Computed values

Q: What does r2SCAN give for Cs2SCl4IBr in I4mm?
A: The reciprocal of the direction-averaged inverse hole effective mass is 1.346 m_0.